compound & symmetry & functional & result \\
\hline
Zn₄P₆N₁₂Te & I4̄3m, No. 217 & r2SCAN with spin–orbit coupling & valence-band spin splitting 0.00 meV; energy separation of the spin-split conduction bands 0.00 meV \\
K2ZnGeTe4 & I-42m & r2SCAN+rVV10 & conduction-band effective mass 0.32 m0 \\
InAg₂Mg₈ & C2/m, No. 12 & r²SCAN & density of electronic states at εF 0.36 per eV per atom \\
PtIrRh & P3m1, No. 156 & r²SCAN & interband ε2 averaged over 800–2500 nm 86 \\